Computed values

the gas-phase dissociation PO2F⁻ → PO2 + F⁻ was studied in ωB97M-V//ωB97X-D3(BJ) (remark: not checked against measurements), where its dissociation energy at 0 K equals 3.72 eV.
Within PBEsol ΔSCF on r2SCAN+rVV10 geometries, a surface Mo atom (bonded to O and 10 Mo, and to F of the adsorbate; 1.1 Å below the adsorbate-free surface's top heavy atom) beside intact adsorbed BF3 on Mo(110)-(2×1) with 0.5 ML of O in threefold hollow sites (at a coverage of 0.89/nm²) (remark: its lab check passed, but had no case like this) is found to have a core-level Mo 3d5/2 binding energy (from the Fermi level, calibrated to one measured line) of 228.07 eV and a core-level Mo 3d5/2 binding-energy shift (relative to the substrate's own line) of 0.18 eV.
Within DFT-HSE06, magnesium replacing aluminum (Mg_Al) in wurtzite AlN [No. 186] (charge 0, spin 1/2, about C3v symmetry, nucleus: Al with 4 N at 1.84 to 1.91 Å, 3.78 Å from the atom with the most spin, mean of 6 alike) (remark: the sign means little, as η is near 1) is found to have a quadrupole coupling eQVzz/h of ²⁷Al of -3.69 MHz and a field-gradient asymmetry η of 0.98.
Within harmonic transition-state theory on optB88-vdW//rev-vdW-DF2, dissociation of adsorbed CH₂NCH into CH₂NC* and H* on Si-terminated NiSi₂(111) (remark: the same calculation in rev-vdW-DF2 missed its lab check on barriers; the surface itself rearranges) is found to have a log10 of the forward rate constant in s⁻¹ (200 °C) of 2.1, a log10 of the forward rate constant in s⁻¹ (300 °C) of 4.2 and a log10 of the forward rate constant in s⁻¹ (400 °C) of 5.8.
The reaction Si-CH3 + HF → Si-F + CH4 of one molecule with one Si-CH3 bond in organosilica glass (SiCOH) with Si:CH3 = 3:2 (model composition Si₂₇C₁₈O₄₅H₅₄) (at a typical Si–C linkage of 1.83 Å, target Si bonded to 3 O and 1 C, leaving C to 3 H and 1 Si, with Si–C–X angles of 110°, 110° and 113°) was studied in r2SCAN+rVV10 (remark: not checked against measurements; the glass is a bond-switching model), where its energy of the molecule beside the bond before it reacts (relative to the free gas and the empty glass) equals -0.50 eV.
Within DFT-r2SCAN, an O atom (bonded to 2 In and 1 Ga; 3.87 Å from the defect) at an O vacancy (charge 0; the missing O was bonded to 2 In and 1 Ga; nearest metals In at 1.9 Å, In at 1.9 Å, Ga at 3.0 Å, In at 3.1 Å and Ga at 3.5 Å) in a-InGaZnO₄ (remark: such values missed their lab check; a learned potential made the glass) is found to have a quadrupole coupling C_Q of ¹⁷O of 4.91 MHz and a field-gradient asymmetry η of 0.41.
the gas-phase reaction Al(EtCp)I2 → Al(cyclo[C(CH2)CHCHCHCH])I2 + CH3 was studied in a collision-limit estimate on ωB97M(2)//PBE0-D3(BJ) with Lindemann falloff (remark: not checked against measurements), where its log10 of an upper bound on the rate constant in s⁻¹ (300 °C, in 100 Pa of N2) equals -12.0.
Within r2SCAN+rVV10, N2O adsorbed on bare Ge(100), with buckled dimers (p(2×2)) (coverage 0.78 per nm², intact) (remark: at best metastable, as a reacted form is lower in r2SCAN+rVV10) is found to have a deformation energy of the surface of 0.00 eV, a deformation energy of the adsorbate of 0.00 eV, an interaction energy of the deformed adsorbate and surface of -0.27 eV, a nonlocal dispersion term of the adsorption energy of -0.14 eV, a zero-point energy change on adsorption of 0.01 eV and a highest harmonic wavenumber of the adsorbate of 2329 cm-1.
Th2S3-type Ti2O3 [Pnma] was studied in rev-vdW-DF2 (remark: not checked against measurements), where its formation energy equals -3.09 eV/atom. Experiment gives Ti2O3 (R-3c) a formation enthalpy of -1520 kJ/mol (298 K).
antipolar o-Hf₀.₅Zr₀.₅O₂ (Pbca) with 6.25% Sm cation substitution compensated by 1.56% vacancies on the O sublattice (fully relaxed, single Hf₁₅Zr₁₅Sm₂O₆₃ SQS) was studied in r2SCAN+rVV10, where its effective coordination number of O equals 3.4 and its mean bond length of O equals 2.143 Å.
Within r2SCAN on r2SCAN+rVV10 geometries, a C atom (in a molecule with no bond to the surface; bonded to H and 2 O) of intact adsorbed HCOOH on amorphous SiO₂ with a surface OH density of 4.1 nm⁻² (at a coverage of 0.69/nm²) (remark: one small patch, and a learned potential made the glass; the surface is metastable, as it has a lower form) is found to have a Bader charge of C (ground state) of 1.64 e.
the gas-phase reaction VOCl3 + H2O → VOCl2(OH) + HCl was studied in ωB97M(2)//PBE0-D3(BJ) (remark: not checked against measurements), where its reaction enthalpy at 298 K equals 10.7 kJ/mol.